Simulation summary

| crystal | space group | functional | remark | relative energy E_rel (reference: R-3m structure) [meV per atom] |
|---|---|---|---|---|
| monoclinic ordered Hf0.5Zr0.5O2 | P21/c | vdW-DF-cx | doubtful: it includes the strain energy of another functional's geometry | 16.47 |
| L12 Ni3Fe | Pm-3m | PET-OMat-S (machine-learned potential) | - | -71.91 |
| orthorhombic HfSnO4 | Cmmm | MACE-MPA-0 (machine-learned potential) | - | -134.0 |
| hexagonal ordered Si0.5Sn0.5 | P63mc | DFT (r2SCAN) | doubtful: it includes the strain energy of another functional's geometry | -70.62 |